DFT results

* Ta6S [P-1], r2SCAN structure, axes a < c < b: r²SCAN + Boltzmann transport with a constant mean free path (remark: not checked against measurements) three-axis-averaged transverse orbital Δρ/ρ(0) at Bℓ = 100 T nm (ℓ the mean free path) 4.1 %, three-axis-averaged transverse orbital Δρ/ρ(0) at Bℓ = 1000 T nm (ℓ the mean free path) 100 %, longitudinal Lorentz-force magnetoresistance Δρ/ρ0 (three-axis mean, B × mean free path = 100 T nm) 2.4 %, longitudinal Lorentz-force magnetoresistance Δρ/ρ0 (three-axis mean, B × mean free path = 1000 T nm) 43 %
* AlN(10-10) slab with a single H adsorbed on every top-layer N and a single NH2 on every top-layer Al, band of the antisymmetric C-H stretch of CH3 bonded to N (mixed with the C-H stretch of CH3 bonded to N; the lower in wavenumber of 2 such; 5 modes per cell) at the reacting site after the step N-H* + Hf(NMe2)4 → N-Hf(NMe2)3* + HNMe2, 0.9 nm² cell: GGA-PBEsol (remark: the product may have lower forms) mean bond length ⟨r⟩ of the stretching bonds 1.116 Å